Calculations on La on Al's site next to Zr on Al's site in α-Al2O3 (R-3c) (charge -1, spin 1, about C1 symmetry, nucleus: O with 2 Al at 1.73 to 1.82 Å, 1 Zr at 2.09 Å and 1 La at 2.40 Å, 2.09 Å from the atom with the most spin) with DFT-HSE06 yield a net p spin on the atom (in its PAW sphere) of 0.006 electrons.
With DFT-HSE06, we obtain for the H_i-Y_Hf associate in ferroelectric orthorhombic HfO2 (charge +1, spin 1/2, about C1 symmetry, nucleus: O with 3 Hf at 2.08 to 2.18 Å and 1 Y at 3.06 Å, 2.72 Å from the atom with the most spin) (remark: the electron may be partly the host's own) a net p spin on the atom (in its PAW sphere) of 0.043 electrons.